DFT results

When an O atom (neighbours Ga at 1.82 Å (which has 4 O), Ga at 1.88 Å (4 O), In at 2.23 Å (6 O); 1.76 Å from the defect) at an O vacancy (charge +2; the missing O was bonded to 1 In and 2 Ga; nearest metals Ga at 1.9 Å, Ga at 2.3 Å, In at 2.5 Å, In at 3.0 Å and Ga at 3.2 Å) in amorphous InGaZnO_x (In/Ga/Zn molar ratio 2/3/1) (1 eV broadening, energies calibrated against the measured ZnO peak) is calculated with r2SCAN with half a core hole (remark: such values missed their lab check; a learned potential made the glass), the onset of the O K-edge absorption (where the cross-section reaches 0.25 Mb) is 532.68 eV, the centroid of the O K-edge absorption (over 528 to 548 eV) is 538.77 eV, the peak energy of the O K-edge absorption (1st of 3 peaks) is 535.5 eV, the peak energy of the O K-edge absorption (2nd of 3 peaks) is 540.5 eV and the peak energy of the O K-edge absorption (3rd of 3 peaks) is 546.4 eV.
When the reaction O-Ta(NtBu)(NEt2)2* + H2O → O-Ta(NtBu)(NEt2)(OH)* + HNEt2 (co-reactant's ligand exchange; following O-H* + Ta(NtBu)(NEt2)3 → O-Ta(NtBu)(NEt2)2* + HNEt2; the grafted Ta is bonded to one O and two OH of the surface) on α-Al2O3(0001) hydroxylated to 15.3 bridging OH/nm² (1.37 nm² surface cell) is calculated with HSE06-D3(BJ)//r2SCAN+rVV10 (remark: not checked against measurements; includes a rearrangement after desorption), the desorption energy of the gaseous product is -0.30 eV.